DFT results

Crystal  Symmetry  System  Functional  Remark  Result
AuAg₅  No. 123  (110) surface, 4.1 Å thin film  r2SCAN  -  DOS within ~0.2 eV of EF 0.259 states/eV per atom
HfIn₂  No. 65  (010) surface, 13.5 Å thin film  PBEsol  -  DOS within ~0.2 eV of EF 0.422 states/eV per atom
BaInGa₂Ge  No. 5  (100) surface, 4.8 Å thin film  PBEsol  doubtful  DOS within ~0.2 eV of EF 0.895 states/eV per atom
HfNiGe  P63mc  (10-10) surface, 3.5 Å film  BEEF-vdW  -  DOS within ~0.2 eV of EF 1.441 states/eV per atom
Pd₅Zn₄Al  No. 123  -  HSE06  -  DOS within ~0.2 eV of EF 0.318 states/eV per atom
NbNi2Al  P4/mmm  (110) surface, 13.7 Å film  HISS  -  DOS within ~0.2 eV of EF 0.377 states/eV per atom
Pt₃TaTeSe₇  No. 6  nanosheet, 2 monolayers  HSE06+D3(BJ)  -  DOS within ~0.2 eV of EF 0.294 states/eV per atom
CoCrAs₂  No. 31  -  PBEsol  -  DOS within ~0.2 eV of EF 0.570 states/eV per atom; electron spin polarization in an energy window around EF -48.89 %; isotropic shear modulus μ (Hill approximation) 80.96 GPa; polycrystalline Young's modulus (Hill) 205.5 GPa; max. atomic spin moment ms 1.897 μB; ν_VRH 0.269
Nb2Si  I4/mcm  (101) surface, 3.9 Å film  LDA  -  DOS within ~0.2 eV of EF 0.898 states/eV per atom
W₆Mo  No. 69  -  mBEEF  -  DOS within ~0.2 eV of EF 0.491 states/eV per atom
NbNiSi  No. 62  (100) surface, 9.3 Å thin film  r2SCAN  -  DOS within ~0.2 eV of EF 0.660 states/eV per atom
NbNiAl₂  No. 123  (110) surface, 10.1 Å thin film  r²SCAN+rVV10  -  DOS within ~0.2 eV of EF 0.431 states/eV per atom
Mn₄GeS₈  -  (001)-cut slab, ~14 Å thick, indexed on the ordered crystal's axes  optB88-vdW  -  DOS within ~0.2 eV of EF 0.387 states/eV per atom; electron spin polarization in an energy window around EF 59.90 %; max. atomic spin moment ms 1.422 μB
MnSbTe  No. 156  nanosheet, 3 monolayers  r²SCAN+rVV10  -  DOS within ~0.2 eV of EF 0.463 states/eV per atom; electron spin polarization in an energy window around EF -0.87 %; max. atomic spin moment ms 3.445 μB
Cu₂In₂Sb  No. 12  (100) surface, 12.8 Å thin film  BEEF-vdW  -  DOS within ~0.2 eV of EF 0.460 states/eV per atom
V₇Pt  No. 139  (100) surface, 6.3 Å thin film  TASK  -  DOS within ~0.2 eV of EF 1.186 states/eV per atom
La₄GeSb  No. 11  (100) surface, 12.2 Å thin film  HSEsol  -  DOS within ~0.2 eV of EF 0.613 states/eV per atom
TaNb₂Mo₃  No. 123  (101) surface, 12.1 Å thin film  PBEsol  -  DOS within ~0.2 eV of EF 0.863 states/eV per atom
HfPd₂Cu  No. 123  -  TM  -  DOS within ~0.2 eV of EF 0.315 states/eV per atom; average electron speed at the Fermi level 6.176 10⁵ m/s
ZrAuCu  No. 187  (11-20) surface, 13.4 Å thin film  LDA  -  DOS within ~0.2 eV of EF 0.887 states/eV per atom
La₃FeGa₃Ge₂  No. 189  (10-10) surface, 6.2 Å thin film  HSE06  -  DOS within ~0.2 eV of EF 0.576 states/eV per atom
RhCo₂Al₄  No. 166  -  HSE12  -  DOS within ~0.2 eV of EF 0.456 states/eV per atom
AuCu3-type YTl₃  No. 221  -  PBEsol  -  DOS within ~0.2 eV of EF 0.457 states/eV per atom; average electron speed at the Fermi level 7.188 10⁵ m/s
ZrRuNiIn  No. 216  (110) surface, 9.0 Å thin film  BEEF-vdW  -  DOS within ~0.2 eV of EF 0.630 states/eV per atom
Y₃Zn₂Si₄  No. 12  (010) surface, 8.1 Å thin film  optB88-vdW  -  DOS within ~0.2 eV of EF 0.450 states/eV per atom
RuNi3Cu2  P3m1  (11-20) surface, 5.1 Å film  HISS  -  DOS within ~0.2 eV of EF 0.237 states/eV per atom; electron spin polarization in an energy window around EF -5.85 %; max. atomic spin moment ms 2.083 μB
YZrSe3  P21/m  (010) surface, 5.7 Å film  r²SCAN+SOC  -  DOS within ~0.2 eV of EF 0.443 states/eV per atom
ScTi₂Ga₄  No. 139  -  PBEsol  -  DOS within ~0.2 eV of EF 0.774 states/eV per atom
PdNi₄Cu₄  No. 139  -  PBEsol  -  DOS within ~0.2 eV of EF 1.194 states/eV per atom; electron spin polarization in an energy window around EF -48.49 %; isotropic shear modulus μ (Hill approximation) 73.50 GPa; polycrystalline Young's modulus (Hill) 196.0 GPa; elastic stiffness c11 317.0 GPa; elastic stiffness c12 102.1 GPa
Zr₃Co₂Cu₃  No. 189  (10-10) surface, 11.3 Å thin film  PBEsol  -  DOS within ~0.2 eV of EF 0.810 states/eV per atom
TiRh₃  No. 221  -  HSE06  -  DOS within ~0.2 eV of EF 0.606 states/eV per atom; average electron speed at the Fermi level 5.462 10⁵ m/s
ordered Hf₀.₅Zr₁.₅S₃  No. 12  -  PBEsol  -  DOS within ~0.2 eV of EF 0.430 states/eV per atom; isotropic shear modulus μ (Hill approximation) 53.48 GPa; polycrystalline Young's modulus (Hill) 133.2 GPa; ν_VRH 0.245; aggregate compressional wave velocity VP 5.365 km s⁻¹; polycrystalline shear wave velocity 3.119 km s⁻¹